Calculations on the gas-phase oxidative addition of SiH₄ to CuCl to form CuH(SiH₃)Cl with ωB97X-D3(BJ) yield a Hirshfeld charge on the Cu in the first reactant of 0.42 e, a Si-H distance (reacting bond in the second reactant) of 1.48 Å, a Si-H Mayer bond order (reacting bond in the second reactant) of 0.96 and a Hirshfeld charge on the Si in the second reactant of 0.29 e.
Calculations on the gas-phase oxidative addition of N₂H₄ to CuCl to form Cu(NH₂)₂Cl with ωB97X-D3(BJ) yield a Hirshfeld charge on the Cu in the first reactant of 0.42 e, a N-N distance (reacting bond in the second reactant) of 1.42 Å, a N-N Mayer bond order (reacting bond in the second reactant) of 1.08 and a Hirshfeld charge on the N at the reaction site in the second reactant of -0.23 e.